HSE06 gives Al on Mg's site next to Ti on Mg's site in MgO in Fm-3m (charge +1, spin 1, about C2v symmetry, nucleus: O with 6 Mg at 2.10 Å, 4.71 Å from the atom with the most spin, mean of 2 alike) a principal ¹⁷O hyperfine value (smallest in size) of -0.31 MHz, a principal ¹⁷O hyperfine value (middle in size) of -0.31 MHz, a principal ¹⁷O hyperfine value (largest in size) of -0.69 MHz and a core-polarization part of the isotropic ¹⁷O hyperfine coupling of 0.02 MHz.
PBEsol ΔSCF on r2SCAN+rVV10 geometries predicts that an O atom (in CO; bonded to C) of the adsorbed product of the step CoCp(CO)2 → Co(C5H5)(CO)* + CO* on clean (110) surface of copper (surface coverage 0.93 nm⁻²) (remark: not checked against measurements; the product may have lower forms) has a core-level O 1s binding-energy shift (relative to O bonded to C in gaseous CoCp(CO)2, after adding the adsorbate-free surface's work function) of -1.62 eV.
r2SCAN molecular dynamics predicts that the recoil ejection of H from the surface of Si(110):H (1 H per top Si) + 2.4 HF/nm² (PKA: H with 1 H–Si bond to the surface, depth from topmost atom: 0.70 Å, E_PKA = 3.897 eV, direction: outward normal, cell: 1.25 nm², temperature: 0 K, one trajectory) has a gain in potential energy (at 2.07 fs) of 1.05 eV, a gain in potential energy (at 4.71 fs) of 2.45 eV, a gain in potential energy (at 8.57 fs) of 3.18 eV and a gain in potential energy (at 13.94 fs) of 3.48 eV.
PW6B95-D3(BJ)//ωB97X-D3(BJ) gives the protonolysis reaction SiH(CH₃)₃(g) + CH₃CH₂OH(g) → SiH(CH₃)₂(OCH₂CH₃)(g) + CH₄(g) (remark: the same calculation in ωB97M-V missed its lab check on activation energies) an activation enthalpy at 298 K (from separated reactants, singlet path) of 171.8 kJ/mol.
PBEsol on r2SCAN geometries gives silver interstitial in amorphous LaAlO₃ (charge state q = -1, electron chemical potential at midgap, average over the cells' most stable sites) (remark: not checked against measurements; a learned potential made the glass) a solution energy (against bulk Ag) of 2.95 eV and a solution energy (against a free Ag atom) of -0.14 eV.
HSE06 on r2SCAN geometries predicts that an In atom (bonded to 6 O; 3.92 Å from the defect) at an O vacancy holding one H (charge +1; as H on metal; the missing O was bonded to 1 In and 2 Zn; nearest metals Zn at 1.9 Å, Zn at 2.0 Å, In at 2.1 Å, In at 3.3 Å and Ga at 3.4 Å) in amorphous mixed oxide of indium, gallium and zinc in the atomic proportions 3:1:2 (remark: such values missed their lab check, which had only other elements; a learned potential made the glass) has a quadrupole coupling C_Q of ¹¹⁵In of 295 MHz.
r2SCAN on HSE06 geometries predicts that Co on Zr's site in monoclinic ZrO2 in P21/c (charge +2, spin 5/2, about C1 symmetry, nucleus: Zr with 7 O at 2.02 to 2.28 Å, 3.93 Å from the atom with the most spin) (remark: a lower, rearranged state exists; the ground state is unsure) has a net spin on the atom (in its Voronoi cell) of -0.023 electrons.
HSE06 on r2SCAN geometries predicts that an O atom (bonded to 1 In and 3 Zn; 3.50 Å from the defect) at interstitial H (charge -1; as a hydroxyl; nearest metals Zn at 2.3 Å, Zn at 2.4 Å, Zn at 2.5 Å, In at 2.9 Å and Zn at 2.9 Å) in amorphous mixed oxide of indium, gallium and zinc in the atomic proportions 5:1:6 (remark: such values missed their lab check; a learned potential made the glass; it may ionize in a larger cell; metals trap two of the electrons, and in HSE06 such forms are almost never as stable as charge +1; includes a lasting rearrangement of the glass) has a quadrupole coupling C_Q of ¹⁷O of 3.46 MHz.
HISS gives a defect pair of F at an interstitial site and a C antisite on the Si site in 4H-SiC (Si_h site, net magnetic moment 1 μB at q = 0 and 0 μB at q = -1, not the lowest-energy form but a metastable one at q = -1) (remark: one charge is never the lowest (negative U); the pair isn't bound at some charges; such values missed their lab check) a vertical photoionization energy (electron release from charge -1) of 1.40 eV and a vertical emission energy if radiative (hole capture at charge -1) of 2.28 eV.
r2SCAN predicts that a regular Si atom (as a self-trapping site) near the interface of HfO2/SiO2 on Si0.75Ge0.25(001) strained to Si (2.4 Å into the amorphous SiO2 from interface 4, the lower (001) face of Si0.75Ge0.25 against SiO2, at a site bonded to 4 O, Fermi level at the VBM of Si0.75Ge0.25) (remark: one site in one model; not checked against measurements) has a formation energy from the neutral site as built (charge 0) of 0.00 eV.
r2SCAN gives interstitial F at the perfect screw dislocation in GaAs in F-43m (Burgers vector 1/2⟨110⟩, line along ⟨110⟩, core structure: glide set, reconstructed with a double period, one defect per 16.0 Å of line) (remark: this method missed its lab check in Si) a binding energy to the dislocation (positive if they attract, Fermi level at mid-gap, charge +1 at the core and -1 in the bulk) of 1.82 eV.
r2SCAN predicts that an O atom (bonded to 2 Ga and 2 Zn at 1.91 to 2.25 Å) in amorphous Ga-Zn-O with Ga:Zn = 1:1 (non-defective cell, melt-quench realization 8) (remark: such values missed their lab check; a learned potential made the glass) has a quadrupole coupling C_Q of ¹⁷O of 3.72 MHz and a field-gradient asymmetry η of 0.52.
r2SCAN-D4/SMD//B3LYP-D4 predicts that the aqueous cleavage of the Si-H bond of Si-H on the dimer of a nine-atom cage cut from Si(100) and capped with H (a cluster model of silicon) by acid hydrolysis with H3O⁺ (direct reaction in 1 M etchant without forming an adduct, 3 extra explicit solvent waters) (remark: this method missed its lab check; probably too high, as the hydronium must stay beside the bond) has a Gibbs energy barrier at 25 °C (largest rise from the reactants or any minimum reached first) of 155.4 kJ/mol and a log10 of the Eyring rate per bond in s⁻¹ (25 °C, 1 mol/L of etchant) of -14.4.
binary-encounter-Bethe (BEB) theory on G0W0 levels//ωB97X-D3(BJ) gives gaseous CHClBrI (name: bromochloroiodomethane) (remark: not checked against measurements) a total electron-impact ionization cross section at 10 eV of 0.00924 Å², a total electron-impact ionization cross section at 12 eV of 1.00 Å², a total electron-impact ionization cross section at 15 eV of 3.44 Å², a total electron-impact ionization cross section at 20 eV of 7.22 Å², a total electron-impact ionization cross section at 30 eV of 11.9 Å² and a total electron-impact ionization cross section at 50 eV of 15.0 Å².
RPBE//rev-vdW-DF2 predicts that the reaction Cu(CF3C(O)CC(CF3)O)(cod)* → Cu(cod)* + CF3C(O)CC(CF3)O* on Al/Cu-terminated θ-CuAl2(101) (cod: 1,5-cyclooctadiene) (remark: this method puts whole depositions too far uphill) has a reaction energy (each species adsorbed separately) of -0.49 eV.
HSE06+D3(BJ)//r2SCAN+rVV10 gives a single Pd adatom on monolayer 1T-SnS2 (remark: the same calculation in r2SCAN+rVV10 missed its lab check on metal adatoms) an adsorption energy from the free atom (negative if bound) of -3.112 eV.